Computed values

Li$_2$IrIn (F$\bar{4}$3m) | DFT-r2SCAN (remark: metallic, and in good metals electrons carry most of the heat) | electronic heat conductivity λ$_e$ at 300 K by the Wiedemann–Franz–Lorenz law 95 W m-1 K-1 | ratio of bulk to shear moduli (K/G) 3.05 | longitudinal elastic wave velocity (v$_l$) 3.88 km/s | transverse elastic wave velocity v$_t$ 1.85 km/s | average sound velocity 2.08 km/s | Debye characteristic temperature 249 K | minimum lattice thermal conductivity 0.68 W m-1 K-1
Ba$_3$Te$_2$Br (C2/m) | r2SCAN+rVV10 | average volume per atom 40.5 Å^3/atom
Ba$_4$Pd$_3$Cu (Pmm2) | DFT-r2SCAN | B$_0$ 29 GPa
K$_2$NaI$_3$ (Immm) | r2SCAN+rVV10 shifted to the HSE06 gap | direct absorption onset at α = 1 μm⁻¹ 4.84 eV | computed E$_{onset}$ − E$_g$ 0.05 eV | direct absorption onset at α = 10 μm⁻¹ 5.70 eV | optical absorption coefficient for vertical transitions at a wavelength of 589 nm 0.00 per μm | limiting efficiency of a 0.5-micrometre-thick solar cell based on the direct absorption spectrum 0.0 %
Pt$_2$Sb (Aea2) | DFT-r2SCAN | product of resistivity and electron mean free path along the least favourable axis 24.4 ×10⁻¹⁶ Ω m²
CaNb$_2$Al$_4$ (I4/mmm) | DFT-r2SCAN | optical dielectric constant (real part, 633 nm) 2.4 | imaginary part of the dielectric constant at a wavelength of 633 nm 18
FrH$_4$I$_3$ (C2/m) | DFT-HSE06 | computed band gap 2.43 eV
Ba$_2$Cu$_2$SbP (P$\bar{6}$m2) | r2SCAN+rVV10 | spectral width of the hyperbolic regime 0.07 eV | ⟨ε$_2$^inter⟩ (800–2500 nm) 2.1
Na$_2$Mn(SeO$_4$)$_2$·2H$_2$O (P2$_1$/c) | r2SCAN+U | m$_e$* at 6° from c 0.51 mₑ | electron effective mass along [010] 0.57 mₑ | electron eff. mass (6° off the (100) normal) 0.58 mₑ
Bi4V2O11 (P1) | r2SCAN+rVV10 | m$_e$* at 18° from a 3.5 mₑ | electron effective mass at 17° from the normal to the ac plane 7.0 mₑ | m$_e$* at 17° from c 7.7 mₑ
CsLi$_2$TlBr$_6$ (P1) | r2SCAN+rVV10 shifted to the HSE06 gap | RI (long-wavelength limit) 1.94 | ε$_{inf}$ 3.76 | index of refraction at 589 nm 2.08 | Δn (long-wavelength limit) 0.046 | Δn(589 nm) 0.087 | direct absorption onset at α = 1 μm⁻¹ 2.51 eV
K$_2$Fe(CO$_3$)(PO$_4$) (P2$_1$/m) | r2SCAN+U | K-site V$_{zz}$ 1.56 ×10²¹ V/m² | η of the EFG at K 0.37 | size of the K NMR quadrupolar coupling C$_Q$ 2.27 MHz | highest zero-field quadrupole resonance frequency of the K nuclei 1.16 MHz | Fe-site V$_{zz}$ 4.78 ×10²¹ V/m² | η of the EFG at Fe 0.33